Crystal & Case & Functional & Remark & Hirshfeld atomic charge q(Mo) in the product [e] \\
\hline
gas-phase reaction Mo(MeCp)(CO)(NO) + C6H5OH → MoH(OC6H5)(MeCp)(CO)(NO) & second reactant: a molecular model of a phenolic hydroxyl; surface modeled: an oxidised carbon mask, or a resist & ωB97X-D3(BJ) & the path may end in a higher isomer of the product & 0.51 \\
vapor-phase oxidative addition (OA) step Mo(C$_{6}$H$_{6}$)(CO)$_{2}$ + SiH$_{2}$Cl$_{2}$ → Mo(SiH$_{2}$Cl)(C$_{6}$H$_{6}$)Cl(CO)$_{2}$ & - & ωB97X-D3(BJ) & the path may end in a higher isomer of the product & 0.28 \\